## CrFe2Al (P4/mmm), neutral Al-on-Cr antisite, 32-atom cell, from the pure elements
PBEsol results
energy of formation: -1.3 eV

## BSF (#11), neutral boron vacancy defect (VB), relative to the pure elements, supercell of 24 atoms
LDA results
remark: doubtful: it includes the strain energy of another functional's geometry
energy of formation: 3.9 eV

## HgZn3STe3 (#156), neutral mercury-on-sulfur antisite (HgS), relative to the pure elements, supercell of 32 atoms
MACE-MPA-0 (machine-learned potential) results
energy of formation: 2.1 eV

## Nb3Rh (Fm-3m), neutral Nb-on-Rh antisite, 32-atom cell, Nb-rich
HSE06 results
remark: doubtful: it includes the strain energy of another functional's geometry
energy of formation: -0.6 eV

## Rb2MgMnF6 (#123), neutral rubidium vacancy defect (VRb), relative to the pure elements, supercell of 30 atoms
r2SCAN+rVV10 results
remark: not the ground state
energy of formation: 4.0 eV

## ZrRh2Cu (#225), neutral zirconium vacancy defect (VZr), relative to the pure elements, supercell of 32 atoms
SOGGA results
energy of formation: 4.4 eV

## PdAg (#187), neutral interstitial nitrogen (N_i), 36-atom simulation cell, Pd-rich chemical potentials
HSE06 results
remark: doubtful: it includes the strain energy of another functional's geometry
energy of formation: 2.3 eV

## TaTi4C5 (#87), neutral carbon vacancy defect (VC) (next to 2 Ta and 4 Ti), relative to the pure elements, supercell of 30 atoms
PET-OMAD-S (machine-learned potential) results
energy of formation: 1.1 eV

## LaAg6Al2 (#123), neutral silver vacancy defect (VAg) (14-fold site), relative to the pure elements, supercell of 36 atoms
r2SCAN results
energy of formation: 0.9 eV

## CsLiTlBi (R3m), neutral Li vacancy, 32-atom cell, from the pure elements
PET-OMat-S+D3(BJ) (machine-learned potential) results
energy of formation: 1.0 eV

## Sc2IrCu (#225), neutral scandium vacancy defect (VSc), relative to the pure elements, supercell of 32 atoms
PET-OMat-S (machine-learned potential) results
energy of formation: 2.9 eV

## HfTaS2Te2 (#156), neutral tantalum-on-tellurium antisite (TaTe) (next to 3 Ta), relative to the pure elements, supercell of 24 atoms
r2SCAN+rVV10 results
remark: doubtful: it includes the strain energy of another functional's geometry
energy of formation: 3.1 eV